First-principles data

compound; symmetry; theory; remark; formation energy per atom [eV per atom]; observed
K₂AlGaS₄; C2, no. 5; DFT (PBEsol); -; -1.2; -
Zn5SSe4; I4/mmm; MACE-MPA-0 (machine-learned potential); -; -0.4; -
CuZnGe; F-43m; DFT (PBEsol); -; 0.0; -
Sn₄As₇N; R3, no. 146; DFT (PBEsol); -; 0.1; -
Ag₂Au₂SnSb; P4mm, no. 99; OFR2; -; 0.0; -
Ta₃NbAs₄O₄; P1, no. 1; r2SCAN meta-GGA; -; -1.4; -
LaPdGaSi; R3m; PET-OMAD-S (machine-learned potential); -; -0.9; -
BaPd₂; P6/mmm, no. 191; optB88-vdW; -; -0.6; -
TiSi₃C₄; P3m1, no. 156; DFT-LDA; doubtful: it includes the strain energy of another functional's geometry; -0.1; -
Y₂InGe; Amm2, no. 38; mBEEF; doubtful: it includes the strain energy of another functional's geometry; -0.8; -
Sr₆AsN; C2/m, no. 12; r2SCAN+D3(BJ); -; -0.6; -
Cu₂CdI₄; I4̄2m, no. 121; MS2; doubtful: it includes the strain energy of another functional's geometry; -0.4; -
mercuric chloride; P3m1, no. 156; vdW-DF3-opt1; -; -0.8; HgCl2 (Pnma): formation enthalpy = -224.3 kJ/mol (298.15 K)
Mg₃HgO₄; P4̄3m, no. 215; WC; -; -2.1; -
Mg3S2Se; Immm; DFT (PBEsol); -; -1.4; -
HfNbN₂; Pmma, no. 51; MS-B86bl; -; -1.3; -
ScPS₂Se₂; C2, no. 5; r2SCAN meta-GGA; -; -0.9; -
Cd₃MnSe₄; R3m, no. 160; DFT (PBEsol); not the ground state; -0.5; -
TlKHgTe; F4̄3m, no. 216; PET-OMat-S (machine-learned potential); -; -0.5; -
half-Heusler MnCoTe; -; RPA@PBEsol; doubtful: it includes the strain energy of another functional's geometry; -0.1; -
SrSn₂Te₃; P3̄m1, no. 164; DFT (PBEsol); -; -0.7; -
CuAuZnSiSe₄; I4̄, no. 82; BEEF-vdW; -; -0.3; -
TaNb₂Pd₆Al₃; Cmmm, no. 65; HSE06 hybrid DFT; -; -0.7; -
BaSrTi₂N₄; I4̄, no. 82; r2SCAN+D3(BJ)-ATM; -; -1.5; -
K₃In₂I₅; C2/m, no. 12; PET-MAD-S 1.6 (machine-learned potential); -; -1.3; -
Ni₂CrS₄; I4̄2m, no. 121; vdW-DF-cx; -; -0.7; -
In₄Al₃P₂Sb₅; R3m, no. 160; DFT-LDA; doubtful: it includes the strain energy of another functional's geometry; -0.1; -
Cd₂HgZnTe₄; P3m1, no. 156; DFT-LDA; -; -0.3; -
Sr₃NbSn₂O₉; P3̄m1, no. 164; AM05; -; -2.4; -
AlScN₂; C2/m, no. 12; HSE06 hybrid DFT; -; -1.6; -
BaTiTa2O8; C2/m; r2SCAN meta-GGA; -; -3.1; -
Sn₂Ge₅C; Cmm2, no. 35; DFT (PBEsol); -; 0.4; -